First-principles data

Calculations on the (010) surface of Rh2Cu3Al5 (space group Cm) (4.1 Å film) with GGA-PBE yield a density of states within about 0.2 eV of the Fermi level of 0.501 states/eV per atom.